Relaxed structures from a DFT study of interstitial H near the interface of amorphous La2O3 on amorphous HfO2

They can include metastable forms and reference structures, such as a clean host or a free molecule. Learned potentials proposed many of the starting structures, and made any amorphous part.

A periodic cell (HHf40La36O134, charge +1), relaxed in r2SCAN:
211
Lattice="11 0 0 0 11 0 0 0 24.8596" pbc="T T T"
La 1.978 9.169 0.092
La 1.232 4.714 0.304
O 4.444 6.161 0.307
Hf 9.673 7.12 0.35
O 8.291 2.173 0.368
O 0.598 7.35 0.863
La 7.624 10.556 0.919
O 0.716 10.828 0.887
La 4.376 1.949 1.106
O 0.33 3.038 1.508
La 7.582 4.358 1.469
O 8.889 8.528 1.461
O 5.92 8.566 1.593
O 9.5 5.642 1.739
O 2.895 8.555 2.062
O 6.007 0.597 2.262
O 3.75 3.801 2.39
La 4.048 6.023 2.858
La 0.756 0.796 2.978
O 6.381 5.716 3.065
O 3.244 0.834 3.17
La 4.564 9.784 3.224
La 0.785 7.966 3.314
O 9.483 0.149 3.425
La 7.702 7.71 3.419
O 8.146 3.457 3.539
La 10.594 4.282 3.664
O 1.582 5.877 3.771
La 7.543 1.22 4.025
La 3.441 2.795 4.536
O 9.736 7.839 4.483
O 6.622 9.432 4.522
O 1.101 10.017 4.494
O 0.957 2.587 4.559
O 3.913 8.155 4.959
O 4.278 4.933 5.078
O 5.747 2.242 5.298
La 6.617 4.502 5.282
La 9.868 10.079 5.666
O 7.32 6.664 5.825
O 9.97 4.371 5.86
O 8.489 0.924 6.216
La 2.677 10.553 6.215
La 2.602 6.427 6.305
O 0.658 7.645 6.53
La 5.68 8.238 6.532
La 9.589 6.556 6.641
O 2.793 1.957 6.806
La 0.411 2.666 6.905
O 5.121 10.474 7.154
O 0.573 10.925 7.191
La 6.589 1.24 7.445
O 1.642 4.58 7.637
O 9.125 8.824 7.655
O 3.045 8.816 7.786
O 6.447 3.602 7.867
O 4.316 5.898 7.885
La 3.948 3.561 8.168
La 0.661 8.907 8.472
O 9.55 5.93 8.988
O 5.897 8.079 9.144
O 0.264 2.51 9.365
La 4.38 9.989 9.398
O 4.543 1.424 9.521
La 7.613 4.781 9.545
O 7.375 0.166 9.6
La 8.044 8.887 9.676
La 0.638 5.032 9.876
La 4.044 6.597 10.016
O 1.755 7.123 9.957
O 2.092 10.372 10.014
La 9.682 0.91 10.254
O 2.872 4.018 10.306
La 2.146 1.572 10.442
O 10.239 9.54 10.414
O 8.47 2.967 10.544
O 5.777 4.168 11.124
La 6.249 1.808 11.26
O 3.91 8.558 11.567
La 1.293 8.793 11.652
O 8.032 5.603 11.926
O 0.173 1.317 12.18
O 8.427 1.015 12.338
O 3.626 1.479 12.348
O 10.837 7.041 12.31
O 7.535 9.34 12.27
O 0.975 4.647 12.403
O 4.334 5.879 12.412
La 9.458 3.31 12.831
La 3.118 3.832 12.778
Hf 6.306 5.112 12.863
La 8.714 7.526 13.074
O 7.126 3.231 13.331
Hf 4.232 7.701 13.346
O 1.923 10.394 13.519
O 5.944 0.722 13.593
O 6.244 7.14 13.639
O 2.208 7.58 13.639
Hf 7.833 10.711 13.629
Hf 0.782 6.163 13.824
Hf 3.873 0.427 14.042
Hf 0.234 0.664 14.095
H 2.02 9.613 14.092
O 9.776 9.967 14.125
O 4.398 9.458 14.434
O 5.266 4.39 14.529
O 1.532 2.172 14.558
O 9.781 1.852 14.698
O 10.594 4.572 14.676
O 2.395 5.002 14.848
O 7.928 5.829 14.863
Hf 6.319 2.416 15.01
O 10.341 7.279 14.98
O 4.233 2.052 15.061
O 7.634 8.971 15.388
O 4.482 7.072 15.484
O 7.584 0.758 15.609
Hf 6.575 7.105 15.749
Hf 1.122 3.61 15.847
O 2.793 10.892 15.961
O 8.027 3.332 16.093
Hf 4.119 4.872 16.139
Hf 9.733 8.948 16.055
Hf 9.431 5.439 16.173
O 0.008 10.987 16.17
Hf 3.989 9.107 16.441
O 5.189 0.096 16.49
Hf 9.306 1.473 16.737
O 0.427 5.68 16.85
O 5.427 3.049 16.905
O 2.866 3.423 16.856
O 8.719 7.208 17.034
Hf 6.856 10.274 17.065
Hf 3.781 1.544 17.203
O 10.72 2.954 17.164
O 5.944 5.586 17.21
O 2.255 8.384 17.155
O 5.804 8.464 17.227
O 8.847 10.424 17.423
O 3.358 6.044 17.631
Hf 1.467 10.342 17.551
O 10.87 8.926 17.73
Hf 7.091 3.703 17.89
O 1.869 1.365 18.055
O 8.774 4.891 18.058
O 7.854 1.815 18.2
Hf 1.433 6.585 18.288
O 3.528 10.293 18.285
O 10.12 1.062 18.998
O 1.44 4.536 19.013
Hf 4.837 6.264 18.98
O 6.281 10.326 19.003
Hf 0.609 2.654 19.148
O 4.628 1.69 19.154
Hf 8.903 6.527 19.205
O 8.492 8.509 19.229
Hf 9.873 10.013 19.317
O 6.856 6.514 19.637
O 10.873 6.949 19.645
O 0.942 10.316 19.57
O 4.478 4.553 19.827
O 7.062 3.439 19.887
Hf 4.497 10.789 19.964
O 2.752 6.642 20.09
O 4.796 7.963 20.088
Hf 6.702 8.621 20.162
Hf 8.452 1.861 20.345
O 9.973 3.274 20.306
O 1.749 2.615 20.828
Hf 5.278 2.845 20.802
Hf 2.45 4.686 20.835
O 8.538 10.777 20.782
O 10.358 9.103 21.241
O 3.18 9.658 21.184
O 9.078 5.853 21.284
O 5.78 9.961 21.423
O 0.659 5.212 21.505
Hf 1.242 9.941 21.479
O 6.732 1.675 21.631
O 4.148 1.062 21.668
O 7.592 7.942 21.809
Hf 10.833 7.025 21.944
Hf 3.63 7.644 21.858
O 3.748 3.509 22.029
Hf 10.125 4.037 22.271
O 6.136 4.234 22.313
O 9.105 2.195 22.409
O 1.555 8.114 22.432
Hf 7.373 5.939 22.506
Hf 8.594 9.572 22.537
O 2.998 5.845 22.607
O 1.097 0.443 22.682
O 5.397 6.682 22.689
Hf 2.5 2.013 22.813
Hf 5.012 10.705 23.138
O 0.666 3.133 23.355
O 8.412 4.39 23.428
O 9.733 8.099 23.386
Hf 7.276 2.56 23.492
Hf 4.527 4.769 23.625
O 10.615 5.747 23.661
O 4.129 8.813 23.662
O 6.718 9.431 23.848
O 9.088 10.749 23.966
O 3.37 0.573 24.13
O 6.071 0.985 24.203
O 3.09 3.387 24.375
O 7.444 6.625 24.455
La 10.496 1.445 24.573
Hf 5.707 7.746 24.661
O 5.866 3.623 24.774

A periodic cell (HHf40La36O134, net moment 1 μB), relaxed in r2SCAN:
211
Lattice="11 0 0 0 11 0 0 0 24.8596" pbc="T T T"
La 1.973 9.198 0.064
La 1.23 4.719 0.268
O 4.448 6.163 0.306
Hf 9.672 7.14 0.343
O 8.272 2.176 0.377
O 0.595 7.376 0.852
La 7.6 10.573 0.89
O 0.707 10.846 0.883
La 4.364 1.951 1.101
O 8.883 8.553 1.449
O 0.316 3.061 1.493
La 7.585 4.382 1.462
O 5.913 8.584 1.582
O 9.49 5.673 1.744
O 2.892 8.586 2.049
O 6.006 0.616 2.266
O 3.735 3.828 2.372
La 4.04 6.039 2.833
La 0.753 0.834 2.966
O 3.241 0.861 3.148
O 6.378 5.744 3.054
La 4.559 9.811 3.221
La 0.78 8.014 3.294
O 9.495 0.181 3.428
La 7.702 7.739 3.408
O 8.16 3.497 3.533
La 10.602 4.324 3.654
O 1.582 5.931 3.774
La 7.56 1.258 4.003
O 0.965 2.629 4.538
La 3.452 2.82 4.526
O 9.735 7.879 4.471
O 6.615 9.448 4.515
O 1.097 10.057 4.486
O 3.886 8.237 4.989
O 4.276 4.977 5.054
O 5.757 2.288 5.256
La 6.609 4.545 5.276
La 9.87 10.117 5.68
O 9.994 4.42 5.849
O 7.319 6.701 5.827
O 8.476 0.963 6.205
La 2.653 10.557 6.221
La 2.6 6.469 6.289
O 0.666 7.713 6.53
La 5.68 8.282 6.541
La 9.602 6.606 6.623
O 2.805 2 6.762
La 0.449 2.706 6.892
O 5.084 10.52 7.123
O 0.554 10.958 7.197
La 6.554 1.295 7.411
O 1.652 4.636 7.627
O 9.112 8.871 7.664
O 3.044 8.837 7.826
O 6.424 3.646 7.857
O 4.316 5.956 7.878
La 3.921 3.601 8.197
La 0.657 8.921 8.52
O 9.583 6.005 8.951
O 5.888 8.172 9.135
O 0.366 2.543 9.333
La 4.362 10.07 9.379
O 7.378 0.243 9.519
O 4.521 1.482 9.491
La 7.613 4.889 9.516
La 8.03 8.973 9.684
La 0.625 5.079 9.867
La 4.002 6.689 9.992
O 1.729 7.191 9.994
O 2.073 10.44 10.006
La 9.684 1.002 10.122
O 2.887 4.133 10.322
O 10.241 9.618 10.429
O 8.635 3.161 10.48
La 2.132 1.598 10.588
O 5.785 4.259 11.133
La 6.225 1.903 11.252
O 3.872 8.646 11.573
O 7.927 5.891 11.767
La 1.287 8.974 11.751
O 8.394 1.134 12.133
O 0.118 1.42 12.11
O 3.838 1.715 12.293
O 10.898 7.125 12.32
O 7.587 9.52 12.285
O 0.942 4.67 12.38
O 4.345 6.008 12.424
La 9.547 3.268 12.775
La 3.187 3.953 12.757
Hf 6.365 5.231 12.845
La 8.738 7.691 13.021
O 2.06 10.754 13.223
O 7.174 3.361 13.29
Hf 4.333 7.836 13.33
O 6.042 0.838 13.562
O 6.279 7.296 13.62
Hf 8.011 10.926 13.596
Hf 0.72 6.121 13.81
O 2.192 7.707 13.847
Hf 3.874 0.496 13.961
Hf 0.425 0.652 14.021
O 9.902 9.901 13.982
O 4.496 9.589 14.383
O 9.62 1.605 14.468
O 5.263 4.495 14.527
O 1.395 2.327 14.569
O 10.591 4.549 14.671
O 7.892 5.841 14.734
O 2.357 5.123 14.825
H 2.106 8.098 14.79
Hf 6.328 2.496 14.944
O 4.266 2.146 14.989
O 10.31 7.218 14.967
O 4.495 7.155 15.417
O 7.728 9.026 15.357
O 7.537 0.802 15.632
Hf 6.648 7.186 15.741
O 2.852 0.155 15.895
O 8.143 3.39 16.016
Hf 1.141 3.706 15.965
Hf 9.81 8.949 15.981
O 0.005 10.978 16.01
Hf 4.099 5.134 16.057
Hf 9.332 5.393 16.097
O 2.108 8.666 16.318
Hf 3.992 9.247 16.369
Hf 9.371 1.407 16.54
O 5.197 0.13 16.559
O 2.973 3.579 16.823
O 5.593 2.932 16.901
O 0.357 5.586 16.87
O 8.601 7.157 16.953
Hf 6.893 10.291 17.048
Hf 3.818 1.658 17.109
O 10.769 2.805 17.176
O 5.882 5.63 17.184
O 5.838 8.508 17.153
O 8.921 10.456 17.382
Hf 1.445 10.372 17.458
O 3.296 6.294 17.614
O 10.916 8.809 17.65
Hf 7.212 3.578 17.886
O 8.78 4.886 18.036
O 1.926 1.398 18.059
O 8.165 1.826 18.213
O 3.461 10.031 18.255
Hf 1.343 6.384 18.4
O 1.429 4.49 19.028
Hf 4.829 6.261 18.974
O 6.249 10.343 18.969
O 4.581 1.63 19.132
O 8.491 8.498 19.145
Hf 0.562 2.52 19.222
Hf 8.846 6.52 19.183
Hf 9.979 9.966 19.241
O 1.083 10.106 19.504
O 6.841 6.511 19.636
O 10.267 0.98 19.672
O 10.826 6.926 19.66
O 4.432 4.537 19.809
O 7.018 3.33 19.859
Hf 4.425 10.719 19.9
O 2.731 6.614 20.123
O 4.813 7.954 20.088
Hf 6.734 8.675 20.14
O 9.919 3.352 20.303
Hf 8.471 1.784 20.438
O 1.747 2.615 20.848
Hf 5.244 2.787 20.77
O 8.379 10.639 20.752
Hf 2.457 4.663 20.889
O 10.347 9.098 21.225
O 3.175 9.633 21.222
O 9.055 5.865 21.286
Hf 1.217 9.93 21.445
O 5.717 9.965 21.381
O 0.653 5.219 21.505
O 4.097 1.04 21.635
O 6.686 1.652 21.687
Hf 3.624 7.645 21.848
O 7.572 7.943 21.798
Hf 10.812 7.034 21.944
O 3.759 3.487 22.041
Hf 10.104 4.047 22.246
O 6.129 4.233 22.297
O 9.093 2.183 22.422
O 1.543 8.107 22.422
Hf 7.358 5.94 22.499
Hf 8.581 9.568 22.514
O 2.987 5.827 22.63
O 1.093 0.438 22.674
O 5.382 6.676 22.692
Hf 2.49 1.985 22.817
Hf 5 10.708 23.104
O 0.655 3.136 23.341
O 8.398 4.386 23.422
O 9.732 8.106 23.382
Hf 7.243 2.566 23.503
Hf 4.53 4.766 23.619
O 10.6 5.753 23.66
O 4.125 8.814 23.662
O 6.7 9.441 23.821
O 9.066 10.767 23.944
O 3.362 0.561 24.13
O 6.039 0.985 24.218
O 3.084 3.378 24.374
O 7.439 6.634 24.449
La 10.479 1.451 24.557
Hf 5.699 7.755 24.652
O 5.859 3.629 24.779

A periodic cell (HHf40La36O134, charge -1), relaxed in r2SCAN:
211
Lattice="11 0 0 0 11 0 0 0 24.8596" pbc="T T T"
La 1.999 9.134 0.09
La 1.228 4.68 0.336
O 4.447 6.179 0.285
Hf 9.674 7.104 0.334
O 8.309 2.179 0.36
O 0.606 7.338 0.85
La 7.652 10.552 0.944
O 0.712 10.786 0.855
La 4.364 1.945 1.08
O 0.313 2.993 1.487
La 7.602 4.342 1.476
O 8.903 8.496 1.479
O 5.925 8.576 1.592
O 9.53 5.611 1.718
O 2.895 8.51 2.072
O 6.001 0.594 2.255
O 3.619 3.796 2.322
La 4.015 5.976 2.814
La 0.702 0.744 2.958
O 6.347 5.697 3.033
O 3.213 0.804 3.087
La 4.548 9.775 3.233
O 9.413 0.112 3.346
La 0.728 7.941 3.282
La 7.666 7.686 3.437
O 8.131 3.452 3.561
La 10.572 4.245 3.711
O 1.531 5.862 3.779
La 7.523 1.21 4.041
O 0.914 2.522 4.528
La 3.4 2.72 4.52
O 9.71 7.79 4.497
O 6.571 9.392 4.513
O 1.024 9.97 4.471
O 4.229 4.893 4.987
O 3.788 8.227 5.045
O 5.699 2.212 5.264
La 6.536 4.479 5.32
La 9.821 10.012 5.712
O 7.275 6.638 5.819
O 9.994 4.335 5.893
O 8.437 0.864 6.215
La 2.528 6.332 6.26
La 2.607 10.377 6.251
O 0.629 7.595 6.616
La 5.601 8.186 6.597
O 2.77 1.836 6.706
La 9.551 6.516 6.665
La 0.431 2.494 6.921
O 5.022 10.437 7.14
O 0.498 10.825 7.184
La 6.512 1.185 7.462
O 1.657 4.447 7.584
O 9.091 8.792 7.696
O 6.417 3.562 7.812
O 4.303 5.888 7.765
O 2.996 8.728 7.944
La 3.884 3.472 8.218
La 0.587 8.831 8.629
O 9.504 5.893 8.976
O 5.83 8.115 9.079
O 0.325 2.317 9.333
La 4.262 10.066 9.448
O 4.557 1.44 9.488
La 7.605 4.694 9.548
O 7.35 0.113 9.573
La 7.954 8.819 9.718
La 0.607 4.873 9.798
La 3.936 6.681 9.885
O 1.613 7.074 10.063
O 1.948 10.375 10.097
O 2.977 4.322 10.21
La 9.585 0.806 10.267
O 8.579 2.933 10.504
O 10.141 9.297 10.585
La 1.902 1.482 10.913
O 5.857 4.102 11.142
La 6.179 1.81 11.338
O 3.921 8.65 11.521
O 8.063 5.633 11.877
La 1.35 8.688 11.877
O 0.828 3.888 11.95
O 10.902 1.184 12.237
O 4.551 6 12.233
O 3.805 1.803 12.335
O 7.454 9.262 12.261
O 8.315 0.966 12.351
La 3.069 4.157 12.601
La 9.62 3.281 12.798
Hf 6.368 5.1 12.867
O 10.982 6.938 12.861
La 8.778 7.488 13.039
O 1.961 10.684 13.132
Hf 4.397 7.798 13.285
O 7.163 3.232 13.37
O 2.493 7.293 13.539
O 5.908 0.743 13.622
Hf 7.725 10.65 13.622
O 6.338 7.12 13.674
Hf 3.675 0.542 13.971
Hf 0.319 0.44 14.098
O 9.691 10.041 14.138
O 4.359 9.586 14.342
O 1.792 1.964 14.367
O 5.205 4.41 14.487
Hf 0.899 6.645 14.607
O 10.705 4.704 14.677
O 10.231 2.062 14.82
O 2.335 4.937 14.897
O 7.939 5.759 14.879
Hf 6.318 2.376 14.979
H 9.894 7.138 15.035
O 4.284 2.017 15.153
O 0.678 8.558 15.225
O 7.636 8.954 15.407
O 4.552 7.25 15.464
O 7.694 0.808 15.57
Hf 1.062 3.355 15.563
Hf 6.615 7.099 15.768
O 2.794 10.89 15.953
O 8.102 3.36 16.114
Hf 4.066 4.704 16.144
Hf 9.899 8.927 16.054
O 0.03 0.079 16.23
Hf 9.393 5.281 16.181
Hf 4.068 9.157 16.367
O 5.27 0.053 16.514
Hf 9.391 1.502 16.74
O 0.374 6.083 16.726
O 2.755 3.296 16.788
O 5.419 3.061 16.929
O 8.77 7.137 17.039
Hf 6.943 10.245 17.067
Hf 3.802 1.496 17.206
O 10.761 3.104 17.152
O 5.95 5.567 17.186
O 5.849 8.457 17.291
O 2.447 8.392 17.365
O 8.928 10.444 17.403
Hf 1.512 10.323 17.54
O 3.354 5.972 17.565
O 10.934 8.938 17.819
Hf 7.101 3.696 17.898
O 1.864 1.348 18.073
O 8.795 4.856 18.12
O 7.876 1.823 18.201
Hf 1.469 6.692 18.29
O 3.575 10.426 18.281
O 10.151 1.126 18.946
Hf 4.853 6.31 18.89
O 1.443 4.625 18.974
O 6.336 10.359 19.013
Hf 0.663 2.718 19.074
O 4.679 1.737 19.165
Hf 8.932 6.566 19.15
O 8.518 8.56 19.2
Hf 9.907 10.071 19.305
O 6.885 6.549 19.588
O 0.967 10.371 19.584
O 10.889 6.969 19.666
O 4.526 4.615 19.802
O 7.1 3.475 19.895
Hf 4.553 10.837 19.959
O 2.774 6.698 20.058
O 4.823 7.979 20.067
Hf 6.725 8.632 20.13
Hf 8.494 1.901 20.33
O 10.03 3.284 20.311
O 1.796 2.679 20.784
Hf 5.311 2.889 20.791
Hf 2.478 4.735 20.792
O 8.599 10.835 20.791
O 10.382 9.129 21.244
O 3.221 9.696 21.18
O 9.102 5.861 21.285
O 5.821 9.97 21.427
O 0.7 5.237 21.509
Hf 1.273 9.964 21.468
O 6.759 1.709 21.622
O 4.185 1.096 21.667
Hf 3.672 7.676 21.828
O 7.625 7.958 21.783
Hf 10.85 7.044 21.925
O 3.774 3.551 22
Hf 10.151 4.063 22.263
O 6.161 4.264 22.314
O 9.128 2.222 22.414
O 1.585 8.131 22.415
Hf 7.404 5.958 22.499
Hf 8.613 9.588 22.52
O 1.115 0.486 22.645
O 3.047 5.879 22.561
O 5.435 6.716 22.685
Hf 2.521 2.051 22.77
Hf 5.029 10.72 23.129
O 0.687 3.146 23.345
O 8.431 4.407 23.432
O 9.745 8.109 23.382
Hf 7.296 2.576 23.487
Hf 4.543 4.793 23.606
O 10.639 5.754 23.657
O 4.149 8.831 23.661
O 6.737 9.436 23.853
O 9.091 10.75 23.968
O 3.38 0.596 24.108
O 6.088 0.996 24.195
O 3.106 3.406 24.339
La 10.516 1.438 24.537
O 7.468 6.639 24.455
Hf 5.729 7.762 24.654
O 5.876 3.639 24.773

A periodic cell (HHf40La36O134, charge +1), relaxed in HSE06:
211
Lattice="11 0 0 0 11 0 0 0 24.8596" pbc="T T T"
La 1.986 9.166 0.117
La 1.209 4.646 0.299
O 4.463 6.124 0.316
O 8.289 2.143 0.373
Hf 9.676 7.105 0.365
O 0.586 7.381 0.87
La 7.585 10.515 0.902
O 0.744 10.837 0.901
La 4.391 1.904 1.127
O 0.322 3.006 1.5
La 7.61 4.341 1.494
O 8.856 8.502 1.461
O 5.917 8.585 1.559
O 9.523 5.611 1.723
O 2.903 8.546 2.065
O 6.038 0.585 2.274
O 3.769 3.763 2.386
La 4.045 5.954 2.84
La 0.786 0.794 2.996
O 6.39 5.714 3.053
O 3.281 0.815 3.162
La 4.576 9.763 3.23
La 0.801 7.974 3.319
La 7.713 7.698 3.441
O 9.533 0.186 3.464
O 8.181 3.486 3.558
La 10.643 4.279 3.689
O 1.603 5.898 3.765
La 7.592 1.256 4.007
O 1.015 2.596 4.541
La 3.498 2.759 4.549
O 9.754 7.861 4.483
O 6.59 9.369 4.503
O 1.111 10.009 4.484
O 4.284 4.943 5.037
O 3.868 8.265 5.045
O 5.8 2.281 5.261
La 6.599 4.54 5.28
La 9.892 10.093 5.682
O 7.33 6.678 5.827
O 10.094 4.405 5.861
O 8.432 0.875 6.183
La 2.677 10.501 6.22
La 2.61 6.435 6.296
La 5.689 8.278 6.548
La 9.614 6.581 6.636
O 0.684 7.645 6.585
O 2.855 1.988 6.77
La 0.532 2.688 6.907
O 5.1 10.516 7.125
O 0.584 10.927 7.167
La 6.567 1.285 7.406
O 1.716 4.598 7.646
O 9.145 8.832 7.68
O 6.44 3.629 7.879
O 4.325 5.958 7.869
O 3.045 8.849 7.859
La 3.95 3.594 8.23
La 0.663 8.935 8.528
O 9.6 5.897 8.924
O 5.897 8.212 9.118
O 0.381 2.514 9.343
La 4.366 10.097 9.372
O 7.416 0.27 9.528
O 4.522 1.478 9.536
La 7.643 4.852 9.539
La 8.045 9.011 9.672
La 0.653 5.064 9.838
La 4.009 6.759 9.945
O 1.733 7.193 10
O 2.088 10.448 10.029
La 9.689 1.014 10.177
O 2.896 4.115 10.32
O 10.241 9.665 10.395
O 8.651 3.161 10.549
La 2.125 1.582 10.612
O 5.807 4.205 11.151
La 6.235 1.898 11.273
O 3.908 8.691 11.56
La 1.323 8.941 11.748
O 7.888 5.936 11.766
O 8.396 1.138 12.19
O 0.106 1.434 12.174
O 3.803 1.743 12.329
O 0.94 4.706 12.346
O 4.409 6.026 12.341
O 10.815 7.18 12.321
O 7.616 9.519 12.332
La 3.186 4.022 12.676
La 9.55 3.268 12.811
Hf 6.357 5.232 12.831
La 8.702 7.686 13.075
O 7.187 3.379 13.328
Hf 4.248 7.824 13.309
O 2.018 10.725 13.287
O 6.028 0.852 13.57
O 2.225 7.583 13.621
Hf 7.988 10.934 13.636
Hf 0.743 6.194 13.745
O 6.242 7.267 13.677
Hf 3.835 0.501 13.949
Hf 0.382 0.648 14.065
O 9.877 9.935 14.126
O 4.473 9.593 14.391
O 5.228 4.483 14.514
O 9.615 1.637 14.55
O 1.424 2.284 14.586
O 10.599 4.581 14.675
O 2.357 5.108 14.817
O 7.916 5.878 14.802
Hf 6.321 2.509 14.948
O 4.269 2.084 15.043
O 10.357 7.254 15.011
O 7.713 9.01 15.418
O 4.468 7.175 15.456
H 1.89 8.297 15.46
O 7.508 0.8 15.658
Hf 6.607 7.172 15.739
Hf 1.127 3.713 15.896
O 2.846 0.092 15.967
Hf 4.062 5.117 16.039
Hf 9.771 8.94 16.049
O 8.113 3.38 16.061
Hf 9.385 5.438 16.125
O 0.027 0.087 16.157
O 2.091 8.603 16.361
Hf 4.068 9.245 16.366
O 5.166 0.088 16.643
Hf 9.328 1.469 16.621
O 2.936 3.576 16.825
O 5.54 2.975 16.897
O 0.381 5.589 16.908
O 8.703 7.197 17.02
Hf 3.823 1.686 17.107
Hf 6.904 10.307 17.084
O 10.773 2.859 17.175
O 5.863 5.62 17.192
O 5.845 8.52 17.159
O 8.905 10.452 17.42
Hf 1.482 10.429 17.502
O 3.285 6.264 17.635
O 10.935 8.969 17.729
Hf 7.15 3.638 17.881
O 8.772 4.894 18.044
O 1.94 1.375 18.084
O 7.967 1.813 18.187
O 3.387 9.884 18.275
Hf 1.364 6.292 18.463
Hf 4.799 6.198 18.994
O 6.243 10.277 19.008
O 4.578 1.579 19.134
O 1.447 4.422 19.065
O 10.142 1.006 19.183
Hf 0.571 2.526 19.207
Hf 8.855 6.505 19.204
O 8.475 8.491 19.208
Hf 9.896 9.965 19.327
O 6.829 6.479 19.608
O 0.969 10.312 19.571
O 10.832 6.91 19.664
O 4.413 4.471 19.824
O 7.015 3.348 19.87
Hf 4.416 10.671 19.899
O 4.785 7.872 20.116
O 2.733 6.534 20.156
Hf 6.682 8.586 20.157
O 9.947 3.255 20.319
Hf 8.444 1.804 20.381
Hf 5.248 2.744 20.779
O 8.495 10.704 20.792
O 1.726 2.562 20.877
Hf 2.463 4.595 20.94
O 10.36 9.062 21.24
O 3.151 9.557 21.166
O 9.059 5.816 21.29
O 5.704 9.91 21.38
O 0.644 5.166 21.506
Hf 1.234 9.892 21.478
O 4.096 0.971 21.63
O 6.701 1.624 21.657
O 7.575 7.902 21.792
Hf 3.614 7.585 21.885
Hf 10.816 6.979 21.969
O 3.77 3.416 22.068
Hf 10.112 3.995 22.279
O 6.129 4.187 22.324
O 9.084 2.155 22.409
O 1.541 8.062 22.445
Hf 7.362 5.896 22.521
Hf 8.578 9.528 22.547
O 2.992 5.762 22.648
O 1.104 0.373 22.71
O 5.382 6.63 22.705
Hf 2.494 1.935 22.848
Hf 5.012 10.673 23.113
O 0.649 3.078 23.373
O 8.407 4.353 23.43
O 9.707 8.045 23.379
Hf 7.26 2.53 23.51
Hf 4.539 4.708 23.66
O 10.617 5.708 23.669
O 4.123 8.78 23.656
O 6.712 9.404 23.809
O 9.086 10.701 23.976
O 3.391 0.529 24.137
O 6.062 0.945 24.207
O 3.083 3.335 24.396
O 7.432 6.592 24.455
La 10.478 1.399 24.597
Hf 5.7 7.713 24.659
O 5.875 3.583 24.806
